amorphous InGaZnO_x (In/Ga/Zn molar ratio 3/1/1), Ga atom (bonded to 5 O; 2.43 Å from the defect) at interstitial H (charge -1; as a hydroxyl; nearest metals Ga at 2.4 Å, In at 2.5 Å, In at 2.6 Å, Ga at 2.9 Å and In at 3.1 Å); LAK on r2SCAN geometries (remark: such values missed their lab check; a learned potential made the glass; it may ionize in a larger cell; metals trap two of the electrons, and in HSE06 such forms are almost never as stable as charge +1; includes a lasting rearrangement of the glass); ⁷¹Ga C_Q: 13.6 MHz